Simulation summary

| formula | space group | system | theory | remark | result |
|---|---|---|---|---|---|
| SnGeSb4Te8 | - | Pb substituting for Sb (site 3 of 4) in a sheet, 25% Pb | DFT (LDA) | - | lattice constant a 4.184 Å; lattice constant b 7.298 Å; height between the outermost atoms 11.11 Å; mean distance from the doped site to its 6 nearest neighbours 3.153 Å; change in area per atom -0.301 % |
| KLiAu2S2 | Amm2 | (010) surface, 11.7 Å film | HSE06@PBE | doubtful: the cells may differ in a second way, such as a distortion that only some of them made, so their differences needn't come from the stated change | calculated band gap 2.70 eV |
| BiSbTe<sub>3</sub> | C2/m, No. 12 | freestanding sheet, 1-layer | PET-OMat-S+D3(BJ) (machine-learned potential) | - | formation energy -0.10 eV per atom |
| pyrite-type gold diantimonide | - | V<sub>Sb</sub> (q = 0) defect, 24-atom cell, Au-rich growth conditions | DFT-PBE | - | formation energy 1.03 eV |
| VSnS<sub>2</sub>Se<sub>2</sub> | C2/m, No. 12 | - | vdW-DF2 | - | magnetic moment 0.15 μB per atom |
| AlBN<sub>2</sub>(11-20) slab | R3m, No. 160 | t<sub>film</sub> = 4.3 Å | DFT-PBEsol | - | ionization energy 4.81 eV |
| In<sub>4</sub>Se<sub>3</sub>S | R3m, No. 160 | - | DFT (LDA) | doubtful: it includes the strain energy of another functional's geometry | formation energy -0.50 eV per atom |
| TaIrSi<sub>2</sub>(100) slab | Pmn2<sub>1</sub>, No. 31 | t<sub>film</sub> = 4.1 Å | DFT-PBEsol | - | electron affinity 4.66 eV |
| In2PSb | P3m1 | (11-20) surface, 4.4 Å film | DFT-PBE | - | mean distance to the nearest neighbour 2.594 Å; distance between the film's outermost nuclei 3.211 Å; shortest distance between two atoms 2.517 Å |
| PdAsP | Cc, No. 9 | - | DFT (r2SCAN) | doubtful: it includes the strain energy of another functional's geometry | energy of mixing from PdAs2 and PdP2 in the C2/c structure 19.37 meV/atom |
| HfTiC<sub>2</sub>(010) slab | Pmmn, No. 59 | t<sub>film</sub> = 9.1 Å | DFT-PBEsol | - | work function 4.11 eV |
| In<sub>3</sub>Ga<sub>3</sub>AsP<sub>4</sub>Sb | Pm, No. 6 | - | DFT-PBE | - | density 4.737 g/cm³; mean distance to the nearest neighbour 2.489 Å; lattice constant a 7.230 Å; lattice constant b 4.166 Å; lattice constant c 10.18 Å; β of the conventional cell 90.65 ° |
| MgZnSe<sub>2</sub>(110) slab | P4/mmm, No. 123 | t<sub>film</sub> = 13.6 Å | DFT-PBEsol | doubtful | density of states within about 0.2 eV of the Fermi level 0.103 states/eV per atom |
| ordered Al<sub>0.25</sub>Ga<sub>0.75</sub>Te<sub>0.25</sub>Se<sub>0.25</sub>S<sub>0.5</sub> | P1 | - | DFT-PBEsol | - | hole mass (harmonic mean over directions) 0.723 m_e; energy of mixing from Al4TeSeS2 and Ga4TeSeS2 in the Pm structure -12.47 meV/atom |
| Ge2TeSe | Pmc21 | sheet, 2 layers | vdW-DF-cx | doubtful: the cells may differ in a second way, such as a distortion that only some of them made, so their differences needn't come from the stated change | electron effective mass 0.16 electron masses |
| aluminum tantalate (AlTaO<sub>4</sub>) | C2/m, No. 12 | (100) surface plane, t<sub>film</sub> = 17.4 Å | DFT (r2SCAN) | - | surface energy 1.69 J/m² |